Within r²SCAN+rVV10, Ca$_{2}$Zn$_{2}$As$_{2}$S (space group R-3m, #166) is found to have a bulk modulus of 66 GPa.
Interstitial H in AlSi2AsTe6 (space group R3) was studied in the study of a defect (r²SCAN+rVV10, against HSE06's band edges), where its defect's formation energy in mid-gap, under the growth that favours it equals 1.46 eV.
CsRbCd$_{2}$BrCl$_{5}$ (space group Pmc2$_{1}$, #26) was studied in HSE06 hybrid DFT, where its computed least direct gap equals 3.13 eV and its computed band gap with spin-orbit coupling equals 3.09 eV.
Within r2SCAN meta-GGA, SnO2 (space group Pnma) is found to have a hole self-trapping energy of 0.56 eV and a depth of the self-trapped hole's level of 1.64 eV.
Within the study of doping limits (r²SCAN, against HSE06's band edges), Ba5Ta2O10 (space group C2) is found to have a n-type doping limit below the conduction-band bottom of 0.36 eV.
Experiment gives ZnSnP2 (I-42d) a band gap of 1.45 eV (298 K). ZnSnP2 (space group Pmc21) was studied in HSE06 hybrid DFT, where its computed band gap equals 1.39 eV.
gold ruthenium telluride (AuRuTe$_{4}$) (space group P2/m, #10) was studied in r²SCAN+rVV10, where its energy of formation equals -0.17 eV/atom.
Cu13O12(O2) (space group P-1) was studied in r²SCAN+U+rVV10, where its energy of formation equals -0.74 eV/atom.
Within r2SCAN meta-GGA, the (21-30) surface of YRu2 (space group P63/mmc) is found to have a work function of 3.64 eV.
Within r2SCAN meta-GGA, the La-Ta-Ru compound LaTa$_{2}$Ru$_{3}$ (space group P6/mmm, #191) is found to have a volume of 19.2 Å³/atom.
Within HSE06, as a correction to r²SCAN+rVV10, the (01-11) surface plane of Cs$_{3}$K(TeO$_{3}$)$_{2}$ (space group P321, #150) (against: Si) (remark: about 0.6 eV more on a face of like energy) is found to have an ionisation energy by HSE06 of 4.91 eV and an electron affinity by HSE06 of 0.20 eV.
Within HSE06 hybrid DFT, lutetium titanium oxide (Lu$_{2}$TiO$_{5}$) (space group Cmcm, #63) is found to have a computed least direct gap of 4.89 eV.